[PBEsol] HgZnSSe (space group R3m, #160) (remark: without LO-TO splitting): top optical phonon = 294 cm-1
[LDA] In2SeS (space group R3m, #160), +1.5% axial strain along [0001] at fixed cross-section (remark: without LO-TO splitting): top optical phonon = 271 cm-1
[BLYP] SrZrO3 (space group Pm-3m), at 5 GPa (remark: without LO-TO splitting): top optical phonon = 565 cm-1
[PBEsol] IrCuAl2 (space group P4/mmm, #123), external pressure of 4 GPa (remark: without LO-TO splitting): top optical phonon = 413 cm-1